First-principles data

Compound	Space group	Case	Functional	Remark	Result
the gas-phase dissociative ionization e⁻ + GeOF2 → GeOF⁺ + F + 2 e⁻	-	-	PBE0-D3(BJ)//ωB97X-D3(BJ)	not checked against measurements	thermodynamic threshold (T = 0 K) 14.71 eV
thermal ALD of NiSi on Ni/Si-terminated NiSi(111) from Ni(dmap)2, then SiH2I2	-	doses: 10 Pa for 2 s then 100 Pa for 10 s, with 5 s purges, dmap: 1-dimethylamino-2-propoxide	a mean-field microkinetic model on RPBE//rev-vdW-DF2 (worse than guessing on published processes)	this model missed its lab check; the precursor already loosens a ligand as it lands; the model has no sink for the precursor's carbon, so any that stays limits growth; some by-products' volatility is assumed; saturation is unsure, as dense layers rebuild the surface; no growth of NiSi, with solid SiO2 favoured; that may be false, as this functional puts deposition too far uphill; not yet steady	net Ni growth per cycle at 100 °C 0.00 atoms/nm²; net Si growth per cycle at 100 °C 0.00 atoms/nm²; net Ni growth per cycle at 300 °C 0.024 atoms/nm²; net Si growth per cycle at 300 °C 0.025 atoms/nm²; net Ni growth per cycle at 400 °C 0.033 atoms/nm²; net Si growth per cycle at 400 °C 0.046 atoms/nm²
gas-phase dissociative electron attachment e⁻ + toluene → C7H7⁻ (SMILES Cc1[c]cccc1) + H	-	-	PBE0-D3(BJ)//ωB97X-D3(BJ)	not checked against measurements	thermodynamic threshold (T = 0 K) 3.72 eV
amorphous InGaZnO4	-	12 O atoms (those within 4 Å of the defect) at an O vacancy holding one H (charge +1; as H on metal; the missing O was bonded to 3 In and 1 Ga; nearest metals Ga at 1.9 Å, In at 2.2 Å, In at 2.4 Å, In at 2.6 Å and Ga at 3.6 Å)	r²SCAN	not checked against measurements; a learned potential made the glass; without the cell's charged background, about 0.2 eV higher per unit of positive charge	initial-state contribution to the mean oxygen 1s binding-energy shift from the same atoms in the absence of the defect 0.18 eV
alpha-quartz SiO2	-	vacancy–Zr defect pair (V_O–Zr_Si), charge -1, spin 1/2, about C1 symmetry, nucleus: O with 2 Si at 1.60 to 1.62 Å, 3.63 Å from the atom with the most spin	HSE06	-	¹⁷O HFC principal value Aii (lowest in magnitude) -5.61 MHz; principal component of A(¹⁷O) with the second-largest magnitude -5.81 MHz; ¹⁷O HFC principal value Aii (greatest in magnitude) -7.95 MHz; core contribution to the ¹⁷O Fermi contact term 0.37 MHz
H loss from CH3CC* to give CH2CC* and H* on the Si-terminated (10-11) facet of hexagonal-phase MoSi2	-	-	r2SCAN+rVV10//rev-vdW-DF2	not checked against measurements	reaction energy for separately adsorbed reactants and products 0.69 eV
reaction Ti(CH3CH(CH3)O)3(CH3C(CH3)O)* → Ti(CH3CH(CH3)O)3* + CH3C(CH3)O* on N/Ti-terminated TiN(100)	-	-	rev-vdW-DF2	this method missed its lab check	activation barrier relative to the adsorbed reactant 1.61 eV
amorphous HfO2 with 6.7×10¹⁴ OH/cm²	-	reaction O-H* + Ru(EtCp)2 → O-Ru(EtCp)* + EtCpH (Ru(EtCp)2 = bis(ethylcyclopentadienyl)ruthenium), 1.19 nm² cell	rev-vdW-DF2//r2SCAN+rVV10	r2SCAN+rVV10 missed its lab check on barriers; one patch of a glass that a learned potential made	apparent barrier (transition state vs. separated reactants) 0.82 eV
unsupported w-AlN(10-10) film (P6_3mc, 6 cation layers)	-	2×1 cell, with 4 H2O taken up on each face per 31 Å² cell	r2SCAN on r2SCAN+rVV10 geometries	the same calculation in r2SCAN+rVV10 missed its lab check	surface formation energy (mean of both faces, relative to the crystal and free H2O at 0 K) -2.62 J/m2; E_ads per H2O on the clean slab (negative if exothermic) -2.435 eV
W impurity at the hcp Ru (10-13)[1-210] symmetric tilt GB	-	substituting for Ru, 2.25 solute atoms per nm²	LAK + Landauer transport	the same calculation in r2SCAN missed its lab check on pure metals' clean boundaries; may not be converged	increase in resistance-area product over the clean boundary 0.066 fΩ m²; resistance-area product 0.385 fΩ m²; mean electron reflectance 40.4 %; area-normalised Landauer conductance, G/A 1.051 ×10¹⁵ S/m²
wurtzite AlN with Sc on 8.33% of the cation sites	-	(0001) film at 0% biaxial strain, one quasi-random Al44Sc4N48 cell, single domain	r²SCAN	not checked against measurements	C11 377 GPa; C12 141 GPa; C13 115 GPa; C33 331 GPa; C44 116 GPa
an O vacancy near the interface of HfO2/SiO2 on Si0.75Ge0.25(001) strained to Si	-	1.2 Å into the amorphous SiO2 from interface 1, the upper (001) face of Si0.75Ge0.25 against SiO2, total charge 0, reaction: Si-Si + H2 → Si-H + H-Si	HSE06 + transition-state theory with a kT/h prefactor	one path at one site in one model; not checked against measurements	log10(kf/s⁻¹) with zero-point energy correction at 125 °C -12.8; log10(kf/s⁻¹) with zero-point energy correction at 400 °C -2.1; log10 of the ZPE-corrected reverse rate constant in s⁻¹ at 125 °C -27.1; log10 of the ZPE-corrected reverse rate constant in s⁻¹ at 400 °C -10.5
the gas-phase reaction NCCHO → NCCO + H	-	-	ωB97M-V//PBE0-D3(BJ)	not checked against measurements	heat of reaction, ΔH, at 298 K 379.9 kJ/mol
OH-terminated a-MoO3 (4.1 OH/nm²) as a model for molybdenum native oxide	-	reaction aniline → NHPh* + H* (by N-H scission), 1.46 nm² cell	optB88-vdW//r2SCAN+rVV10	r2SCAN+rVV10 missed its lab check on barriers; a spin crossing wasn't calculated; an electron probably moves on adsorption; its electronic state is in doubt; one patch of a glass that a learned potential made; the adsorbed molecule is an ion; the path was followed in a higher electronic state	Ea from the adsorbed state 1.38 eV
TiAlN2	I41/amd, No. 141	H interstitial (H_i), most stable site, H next to 2 Ti and 4 N and 2 Al	r²SCAN	-	smallest ħω of the three localized H modes in a rigid host lattice 148 meV; H vibrational energy ħω (middle of three modes, frozen host lattice) 181 meV; highest of the three localised-mode energies of hydrogen (frozen host) 230 meV
Cu2O(100) with 5.6 bridging OH per nm² (a model of copper's native oxide)	-	reaction [C5H7O2]* + MoCl5 → Cl* + [C5H7O2]MoCl4* at a full inhibitor layer of acetylacetone (enol) (bound by Hacac + OH* → C5H7O2* + H2O; 2.8 per nm²), less one molecule per cell,, 1.43 nm² cell, gas at 10 Pa	transition-state theory on HSE06-D3(BJ)//r2SCAN+rVV10	not checked against measurements; its electronic state is in doubt; other bonds change too; the product can fall back, so it assumes a further step that takes 1 s; with estimated vibrations	log10 of the net turnover frequency in s⁻¹ at 250 °C, neglecting competing reactions -16.4; log10 of the net turnover frequency in s⁻¹ at 400 °C, neglecting competing reactions -12.8; log10 of the net turnover frequency in s⁻¹ at 550 °C, neglecting competing reactions -10.4